At the LDA level, a freestanding sheet of Al5InSe3Te3 (+1% biaxial strain in its plane) shows an electron effective mass of 0.29 mₑ.

According to PBEsol, zinc-blende SiSn has an electron effective mass of 0.13 mₑ.

At the PBE+D3(BJ) level, ScAlTe3 (P3m1) (remark: doubtful: the gap is so narrow that the bands may be inverted) shows an electron effective mass of 0.52 mₑ.

At the PBE level, AlCdClS2 (P2/m, #10) shows an electron effective mass of 0.25 mₑ.

At the PBE level, ScAlO3 (scandium aluminum oxide) (I4/mcm, #140) shows an electron effective mass of 1.26 mₑ.

At the PBEsol level, ScInN2 (scandium indium nitride) (P4/mmm, #123) (+1.5% uniaxial strain along [001]) shows an electron effective mass of 0.12 mₑ.

According to PBE, rhombohedral KNbO3 (R3m) has an electron effective mass of 0.92 mₑ.

At the PBEsol level, InGa3O6 (indium gallium oxide) (R3, #146) shows an electron effective mass of 0.20 mₑ.

At the PBEsol level, Cd2ZnS3 (cadmium zinc sulfide) (I-4m2, #119) (+1% uniaxial strain along [100]) shows an electron effective mass of 0.13 mₑ.

At the WC level, palmierite-type O8P2Sr3 (+1% uniaxial strain along [11-20]) shows an electron effective mass of 0.43 mₑ.

According to mBJ, MgZnIn4O8 (magnesium zinc indium oxide) (F-43m, #216) has an electron effective mass of 0.34 mₑ.

According to WC, Rb4PtPdC4 (P-3m1) has an electron effective mass of 0.35 mₑ.

At the PBEsol level, a freestanding sheet of SSe3Sn2 (remark: doubtful) shows an electron effective mass of 0.32 mₑ.

According to PBE, Ba2ZnS3 (barium zinc sulfide) (Pnma, #62) (-0.5% biaxial strain in the (001) plane) has an electron effective mass of 0.57 mₑ.

According to PBEsol, HfZrO4 (hafnium zirconium oxide) (Pmmn, #59) (-2% biaxial strain in the (001) plane) has an electron effective mass of 0.96 mₑ.

According to PBEsol, Sr2ZrTiO6 (strontium zirconium titanium oxide) (P4/mmm, #123) (at 15 GPa) has an electron effective mass of 0.55 mₑ.

Experiment gives Ag2Se (P212121) an electron mass of 0.1 m_e (in equilibrium with selenium). According to WC, Ag2Se (silver selenide) (Pn-3m, #224) has an electron effective mass of 0.27 mₑ.

At the PBE level, CdZn6O7 (Imm2) shows an electron effective mass of 0.08 mₑ.

At the PBEsol level, Bi2Cl2OSe (P-4m2, #115) shows an electron effective mass of 0.28 mₑ.

At the PBEsol level, GeO4Zr (P-4m2, #115) shows an electron effective mass of 0.23 mₑ.

According to PBE+D3, BrF3 (Cmc21, #36) (+0.5% biaxial strain in the (001) plane) has an electron effective mass of 1.52 mₑ.

At the vdW-DF-C09 level, SSe3W2 (P3m1, #156) (-1.5% uniaxial strain along [1-100], other dimensions held) (remark: doubtful) shows an electron effective mass of 0.46 mₑ.

According to PBE, NaHZnP2O7 (P-1) (+3% uniaxial strain along [100], other dimensions held) has an electron effective mass of 0.49 mₑ.

At the optB86b-vdW level, SnGe3TeSe3 (Pm) (+2.4% biaxial strain in the (001) plane) shows an electron effective mass of 0.27 mₑ.